r2SCAN+rVV10 gives triclinic KReH2Br8 (space group P-1, #2) a calculated bandgap energy of 0.05 eV. HSE06 gives cubic EuMgNiH4 (space group P2_13, #198) a calculated Eg^dir of 2.37 eV. HSE06 gives monoclinic Rb2NdSmS4 (space group P2/m, #10) (remark: 4f levels left out) a calculated Eg^dir of 3.12 eV. r²SCAN gives cubic TiCoCuSn (space group F-43m, #216) an atomic volume of 14.3 Å^3/atom. r2SCAN+U predicts that orthorhombic Cs2RbCoF6 (space group Immm, #71) has a magnitude of the Rb quadrupole coupling constant of 1.78 MHz, a highest nuclear quadrupole resonance frequency of rubidium of 0.965 MHz, an EFG tensor eigenvalue Vzz for Co of 23.6 ×10²¹ V/m², an EFG asymmetry parameter η at the Co site of 0.08, a magnitude of the Co quadrupole coupling constant of 240 MHz and a highest nuclear quadrupole resonance frequency of cobalt of 51.4 MHz. r²SCAN predicts that monoclinic Y6Cu2S (space group P2_1/c, #14) has an Y–S nearest-neighbor distance of 2.69 Å and an Y–Cu nearest-neighbor distance of 2.86 Å. r2SCAN+rVV10 shifted to the HSE06 gap gives monoclinic C4H7KO6 (space group Cc, #9) a refractive index at 589 nm for light polarized along b of 1.54, a refractive index n at 11° from [100] (λ = 589 nm) of 1.57 and a n at 589 nm along the indicatrix axis 21° from the crystallographic c axis of 1.57. r²SCAN predicts that orthorhombic AuAs2 (space group Pnnm, #58) has a mean Bader basin volume V_Bader of Au of 21.4 Å^3 and a mean Bader basin volume V_Bader of As of 20.9 Å^3. r2SCAN+U gives trigonal Ba3TiNb2O9 (space group P-3m1, #164) a mean Bader basin volume V_Bader of Ba of 21.0 Å^3, a mean Bader basin volume V_Bader of Ti of 7.5 Å^3, a mean Bader basin volume V_Bader of Nb of 9.6 Å^3 and a mean Bader basin volume V_Bader of O of 12.5 Å^3. r2SCAN+U predicts that Cr4Si2O7Br2 (space group Pc) has an energy above the hull (EAH) of 55 meV/atom and a ρ of 4.07 g cm⁻³. r²SCAN gives tetragonal Zr5Co2Ge (space group I4/mcm, #140) a 4p orbital population per Ge atom (occupied states) of 3.2 and a centre of gravity of the occupied Ge 4p states with respect to the Fermi energy of -2.80 eV. r²SCAN predicts that orthorhombic HfPt6Zn5 (space group Cmmm, #65) has an avg. Bader charge (Hf) of 1.94 e, an avg. Bader charge (Pt) of -0.82 e and an avg. Bader charge (Zn) of 0.60 e.